Calculated properties

Q: What does RPBE ΔSCF on r²SCAN+rVV10 geometries give for a surface Cu atom (bonded to H and 8 Cu, and to Si of the adsorbate; 0.1 Å above the adsorbate-free surface's top heavy atom; one of 2 alike) beside the adsorbed product of the step SiH2Cl2 → SiH2Cl* + Cl* on bare Cu(100) (coverage 0.99 per nm²) (remark: its lab check passed, but had no case like this; the product may have lower forms)?
A: The Cu 2p3/2 BE (vs. E<sub>F</sub>, one-point calibration to experiment) is 933.04 eV and the Cu 2p3/2 chemical shift referenced to the substrate's own Cu 2p3/2 line is 0.23 eV.